Crystal  Case  Method  Remark  Result
fluorinated anatase TiO$_{2}$(101) bearing F at 5.2 terminal and 5.2 bridging sites per nm²  surface Ti atom (bonded to 2 F and 3 O, and to 2 O of the adsorbate; 1.0 Å below the adsorbate-free surface's top heavy atom) beside intact adsorbed acetylacetone (enol), surface concentration Γ = 0.86 nm⁻²  PBEsol ΔSCF on r2SCAN+rVV10 geometries  its lab check passed, but had no case like this; its calibration, in a metal, may not carry over; a bond of the surface opens; less sure, as electrons probably drifted into a level that the hole pulls down; functionals disagree widely; less sure for a transition metal in a compound  binding energy E$_{b}$ of the titanium 2p3/2 level with respect to the vacuum level of the surface without adsorbates (calibrated to one measured line) 465.33 eV
TiSi$_{2}$(001) (Strukturbericht C54, clean surface)  Ti atom (in C6H18N3Ti; bonded to 3 N and H, and to 2 Si of the surface) of reacted TiCp(NMe2)3 (split into C6H18N3Ti (on Si and Ti) and C5H5 (on Ti)), surface concentration Γ = 0.64 nm⁻²  r2SCAN ΔSCF on r2SCAN+rVV10 geometries  its lab check passed, but had no case like this; the thin slab distorts; the surface is metastable, as it has a lower form; its calibration, in a metal, may not carry over; other products may be lower; less sure for a transition metal in a compound  E$_{B}$(Ti 2p3/2) (E$_{F}$ = 0, calibrated to one experimental line) 454.50 eV